Calculated properties

Compound, Case, Method, Remark, "Lowest single-hop barrier (charge +2, the vacancy moves) [eV]"
vacant O site in amorphous InGaZnO4 (3 K/ps quench), mean over 4 sites with 1 In + 1 Ga + 1 Zn around the O site, HSE06, a learned potential made the glass; not checked against measurements, 0.62